[r2SCAN ΔSCF on r2SCAN+rVV10 geometries] OH-terminated α-cristobalite SiO2(101) bearing 4.9 single Si–OH groups per square nanometer, C atom (in C4H10Al; bonded to 2 H, C and Al; C-C 1.54 Å, C-Al 1.97 Å) of the adsorbed product of the step O-H* + AlEt3 → O-AlEt2* + C2H6, at a coverage of 0.61/nm² (remark: its lab check passed, but had no case like this; the product may have lower forms): C 1s BE (vs. E_vac of the adsorbate-free surface, one-point calibration to experiment) = 288.95 eV
[PBEsol ΔSCF on r2SCAN+rVV10 geometries] bare Ru(0001), C atom (in C9H15Pt; bonded to 3 C and Pt) of the adsorbed product of the step Pt(MeCp)Me3 → C9H15Pt* + H* (Pt(MeCp)Me3 dissociates at a C-H bond of the ring's methyl), coverage 0.99 per nm² (remark: its lab check passed, but had no case like this; the product may have lower forms): C 1s core-level binding energy (CLBE, Fermi-level reference, aligned to one measured peak) = 285.50 eV